Calculated properties

the gas-phase dissociative electron attachment e⁻ + TiI2 → TiI⁻ + I by PBE0-D3(BJ)//ωB97X-D3(BJ) (remark: not checked against measurements) -> 0 K thermochemical limit for the reaction 2.47 eV
dissociative attachment process e + CF₃COOH → F⁻ + CF₂C(O)OH in the gas phase, parent molecule: trifluoroacetic acid by PBE0-D3(BJ)//ωB97X-D3(BJ) (remark: not checked against measurements) -> 0 K thermochemical limit for the reaction 1.59 eV
gas-phase dissociative ionization e⁻ + c-C3H6 → C3H5 (SMILES [CH]1CC1) + H⁺ + 2 e⁻, parent molecule: cyclopropane by r²SCAN-D4//ωB97X-D3(BJ) -> 0 K thermochemical limit for the reaction 17.97 eV
gas-phase dissociative electron attachment e⁻ + RuMe(CO) → Ru(CO)⁻ + CH3 by ωB97M-V//ωB97X-D3(BJ) (remark: not checked against measurements) -> 0 K thermochemical limit for the reaction 1.37 eV